AgAu4Pd4 in I4/mmm, tetragonal was studied in hybrid DFT (HSE06) (remark: doubtful: it includes the strain energy of another functional's geometry), where its enthalpy of formation equals -0.1 eV/atom.

In experiments on Pb3O4 (P42/mbc), the formation enthalpy is -734.7 kJ/mol (tetragonal, 298 K). Within DFT-PBEsol, red lead (Pb3O4) is found to have an enthalpy of formation of -1.1 eV/atom.

Within BEEF-vdW, SnGa3Al2Ag2Ba2 in C2, monoclinic (remark: doubtful: it includes the strain energy of another functional's geometry) is found to have an enthalpy of formation of -0.3 eV/atom.

Within optB88-vdW, GaZnTa4C2 in P-6m2, hexagonal (remark: doubtful: it includes the strain energy of another functional's geometry) is found to have an enthalpy of formation of -0.5 eV/atom.

Sn2Ni4LuLa3 in Amm2, orthorhombic was studied in PET-OMat-S (machine-learned potential), where its enthalpy of formation equals -0.5 eV/atom.

Ni6Ti2Hf3Mg in Immm, orthorhombic was studied in BLYP (remark: doubtful: it includes the strain energy of another functional's geometry), where its enthalpy of formation equals -0.4 eV/atom.

Al8Cd2Sb2AsP5Se2 in Pm, monoclinic was studied in hybrid DFT (HSE06), where its enthalpy of formation equals -0.6 eV/atom.

Within PET-OMat-S (machine-learned potential), In4AuNi2 in R-3m, rhombohedral is found to have an enthalpy of formation of -0.1 eV/atom.

Ni2RhSc3Si3 in Amm2, orthorhombic was studied in DFT (LDA) (remark: doubtful: it includes the strain energy of another functional's geometry), where its enthalpy of formation equals -1.0 eV/atom.

Within MACE-MPA-0 (machine-learned potential), AuPt3NiSc in R3m, rhombohedral is found to have an enthalpy of formation of -0.6 eV/atom.

Cu4NiPt5 in P4/mmm, tetragonal was studied in hybrid DFT (HSE06) (remark: doubtful: it includes the strain energy of another functional's geometry), where its enthalpy of formation equals -0.2 eV/atom.

Nb2Sn2PtS10 in Cm, monoclinic was studied in HSE06+D3(BJ) (remark: doubtful: it includes the strain energy of another functional's geometry), where its enthalpy of formation equals -0.8 eV/atom.

Within MACE-MPA-0 (machine-learned potential), TaFe2Pt in I-4m2 is found to have an enthalpy of formation of -0.3 eV/atom.

Within hybrid DFT (HSE06), Ag3PdLa4 in P4/mmm, tetragonal (remark: doubtful: it includes the strain energy of another functional's geometry) is found to have an enthalpy of formation of -0.4 eV/atom.

Ni7YLa in R3m, rhombohedral was studied in r²SCAN+rVV10 (remark: doubtful: it includes the strain energy of another functional's geometry), where its enthalpy of formation equals -0.3 eV/atom.

Within MACE-MPA-0+D3(BJ) (machine-learned potential), barium metatantalate (BaTa2O6) in P-31m, trigonal is found to have an enthalpy of formation of -3.2 eV/atom.

Within PET-OMat-S (machine-learned potential), LaAu3Ge in Cm is found to have an enthalpy of formation of -0.6 eV/atom.

Li2BaCaP2 in P-3m1 was studied in PET-MAD-S 1.6+D3(BJ) (machine-learned potential), where its enthalpy of formation equals -1.2 eV/atom.

Pt2YbB in P6222, hexagonal was studied in r²SCAN+SOC (remark: doubtful: it includes the strain energy of another functional's geometry), where its enthalpy of formation equals -1.0 eV/atom.

Within hybrid DFT (HSE06), AgScKFrCl6 in F-43m, cubic is found to have an enthalpy of formation of -1.9 eV/atom.

Ni4PdFe in C2/m, monoclinic was studied in DFT-PBEsol, where its enthalpy of formation equals 0.0 eV/atom.

Sc3Lu5C6 in P1, triclinic was studied in r²SCAN+SOC (remark: doubtful: it includes the strain energy of another functional's geometry), where its enthalpy of formation equals -0.6 eV/atom.

Within SCAN, ZrHfLiN3 in C2/m, monoclinic (remark: doubtful: it includes the strain energy of another functional's geometry) is found to have an enthalpy of formation of -1.8 eV/atom.

Within DFT (r2SCAN), Pt2Nb3Ti4 in P-3m1, trigonal is found to have an enthalpy of formation of -0.5 eV/atom.